La/V co-substituted Pca2₁ HfO₂ (La on 3.12% of cation sites, V on 3.12% of cation sites), no applied stress, random alloy modelled by one Hf₃₀LaVO₆₄ SQS, single-domain, axis convention: 1 the longest axis, 3 parallel to P on the fluorite-referenced branch by HSE06 hybrid DFT (remark: not checked against measurements) => piezoelectric stress coefficient e33 -1.61 C m⁻², piezoelectric stress coefficient e31 -2.69 C m⁻², piezoelectric stress coefficient e32 -1.57 C m⁻², piezoelectric stress coefficient e15 -0.62 C m⁻², piezoelectric stress coefficient e24 0.50 C m⁻²
hexagonal lanthanum oxide, germanium on the lanthanum site, M_tot = 0 μ_B at q = -1, M_tot = 1 μ_B at q = -2 by HSE06 hybrid DFT (remark: one charge is never the lowest (negative U); one vibration describes it poorly; the host also self-traps holes; from an extrapolated curve; such barriers missed their lab check, and real ones can be far lower) => nonradiative hole capture barrier in the Marcus approximation, charge state -2 before capture 0.97 eV
step Rh(acac)3* → Rh(acac)2* + acac* on the (111) face of rhodium precovered by 0.6 acetylacetonate adsorbates per nm², 1.57 nm² cell, acac: acetylacetonate by r2SCAN+rVV10//rev-vdW-DF2 (remark: the same calculation in rev-vdW-DF2 missed its lab check on clean surfaces' barriers; any barrier to entering the layer is left out; an earlier saddle may be higher; the slab's lower magnetic state isn't used) => transition-state energy referenced to the vapour-phase reactant -1.64 eV
(336̄5) TB in TaN (WC structure) by r2SCAN meta-GGA (remark: a lower structure may exist) => minimum N–N separation 2.65 Å, min. N-Ta interatomic distance, d_min 1.94 Å, minimum Ta–Ta separation 2.65 Å
gas-phase ion-pair formation e⁻ + SiF2(OtBu) → SiF(OtBu)⁺ + F⁻ + e⁻ by CCSD(T)//ωB97X-D3(BJ) (remark: not checked against measurements) => thermochemical reaction threshold ΔE(0 K) 10.29 eV
bare NiAl(110), C atom (in a molecule with no bond to the surface; bonded to H, 2 C and Pt; one of 4 alike) of intact adsorbed Pt(MeCp)Me3, coverage 1.08 per nm² by RPBE ΔSCF on r2SCAN+rVV10 geometries (remark: its lab check passed, but had no case like this) => C 1s core-level binding energy relative to EF (calibrated against one experimental peak) 284.59 eV
hydroxylated (1̄11) surface of monoclinic HfO₂ with 2.3 terminal and 2.3 bridging OH groups per nm², C atom (in C6H16HfN2; bonded to 3 H and N; C-N 1.45 Å) of the adsorbed product of the step O-H* + O-Hf(NEtMe)3* → (O)2Hf(NEtMe)2* + HNEtMe (earlier: Hf(NEtMe)4 binds at O-H and loses NEtMe as HNEtMe), coverage 0.76 × 10¹⁴ cm⁻² by r2SCAN ΔSCF on r2SCAN+rVV10 geometries (remark: not checked against measurements; the product may have lower forms) => core-level shift of C 1s, referenced to C bonded to 3 H and N in isolated Hf(NEtMe)4, mean of 4 such atoms -0.19 eV, initial-state component of the C 1s core-level shift (CLS) with respect to C bonded to 3 H and N in the free Hf(NEtMe)4 molecule, averaged over the 4 such atoms 0.42 eV, final-state (screening) contribution to the C 1s core-level shift relative to C bonded to 3 H and N in gaseous Hf(NEtMe)4, a mean over 4 such atoms -0.61 eV
O-site N with added H close to the a-HfO₂/a-In₃GaZn₂O₈ interface, within non-crystalline In₃GaZn₂O₈, 0.5 Å from interface no. 1 by TASK (remark: one site in one model; a metastable level in HSE06; the glass itself may hold the carrier; the passivant doesn't stay bonded at the defect; includes a wider rearrangement of the stack; the same calculation in HSE06 missed its lab check) => Et − Ev (+6/+5), a-In₃GaZn₂O₈ 0.96 eV, Et − Ev (+3/+2), a-In₃GaZn₂O₈ 0.49 eV, Et − Ev (+2/+1), a-In₃GaZn₂O₈ 0.03 eV
gaseous Sb(SMe)3, name: tris(methanethiolato)antimony by B2GP-PLYP-D3(BJ)//ωB97X-D3(BJ) (remark: not checked against measurements) => vertical ionisation energy (VIE) 8.31 eV, adiabatic ionization energy 7.88 eV, adiabatic electron affinity 0.74 eV, vertical detachment energy of the anion 1.94 eV
the gas-phase dissociative ionization e⁻ + tmeda → (CH3)2NCH2CH2 + NMe2⁺ (rearranged) + 2 e⁻, parent molecule: tetramethylethylenediamine by PBE0-D3(BJ)//ωB97X-D3(BJ) => thermochemical reaction threshold ΔE(0 K) 8.99 eV
decomposition of surface-bound Ir(CH₂CHCH₂)₃ to surface-bound Ir(CH₂CHCH₂)₂(CH₂CCH₂) and H on Ir(111) with 5.6 coadsorbed NH per nm², cell cross-section 1.61 nm^2 by RPBE//rev-vdW-DF2 (remark: the layer has a lower arrangement that the search missed; the search may have missed a lower arrangement of the layer; it binds differently on the clean surface) => ΔΔE_TS (covered − clean, each vs. gas phase) 1.22 eV
a-InZnO (In:Zn = 1:1), O atom (bonded to 3 In and 1 Zn at 2.09 to 2.21 Å), sample 7, generated by quenching, no defect introduced by r2SCAN with semicore states (remark: such values missed their lab check; a learned potential made the glass) => ¹⁷O C_Q -2.82 MHz